Computed values

Calculations on a Ta atom (bonded to 5 Cl, and to O of the surface) of intact adsorbed TaCl5 on β-Si3N4(0001) with 6.0 OH and 6.0 NH per nm² (coverage 0.67 per nm²) with r2SCAN ΔSCF on r2SCAN+rVV10 geometries (remark: not checked against measurements; the surface is metastable, as it has a lower form; a bond of the surface opens; less sure for a transition metal in a compound) yield a ΔBE_initial(Ta 4f7/2) vs. Ta bonded to 5 Cl in TaCl5(g) of -0.47 eV.